r2SCAN+rVV10 gives strontium calcium telluride (Sr<sub>5</sub>CaTe<sub>6</sub>) (space group C2/m) a calculated band gap of 2.05 eV.
HSE06 with spin–orbit coupling gives holes in cesium sodium thallium fluoride (Cs<sub>2</sub>NaTlF<sub>6</sub>) (space group Fm-3m) (remark: The holes are so heavy that they may hop rather than move in bands, which the calculation assumes) a peak relaxation-time-normalized power factor at 300 K of 15 ×10¹⁰ W/(m K² s), a peak relaxation-time-normalized power factor at 600 K of 18 ×10¹⁰ W/(m K² s) and a peak relaxation-time-normalized power factor at 900 K of 19 ×10¹⁰ W/(m K² s).
r2SCAN+rVV10 predicts that Cs<sub>2</sub>UO<sub>2</sub>Se<sub>2</sub> (space group C2/m) (at 600 K) has a lattice thermal conductivity along the a axis of 0.67 W/(m·K), a κ<sub>L</sub>,b of 1.0 W/(m·K) and a lattice thermal conductivity κ<sub>l</sub> in the c direction of 0.52 W/(m·K).
r2SCAN with spin–orbit coupling gives electrons in Ni3Ti-type HfPt<sub>3</sub> (remark: The undoped crystal's own electrons and holes change the coefficient by 10 μV/K or more up to 10²¹ per cm³ at 300 K, up to 10²¹ at 600 K and up to 10²¹ at 900 K, and the second set's often at heavier doping and lower temperature too. Those values hang on the overlap, and on giving electrons and holes the same relaxation time. HSE06 gives these bands no gap) a thermoelectric power (TEP) at 600 K with doping of 1e+18 per cubic centimetre of -10 μV K⁻¹, a thermoelectric power (TEP) at 600 K with doping of 1e+19 per cubic centimetre of -10 μV K⁻¹, a thermoelectric power (TEP) at 600 K with doping of 1e+20 per cubic centimetre of -11 μV K⁻¹ and a thermoelectric power (TEP) at 600 K with doping of 1e+21 per cubic centimetre of -14 μV K⁻¹.